First-principles data

tetragonal Ga<sub>4</sub>Mn<sub>5</sub>V in P4/mmm, (101) surface, 11.1 Å thick layer
functional: WC
remark: doubtful
computed band gap: 0.0 eV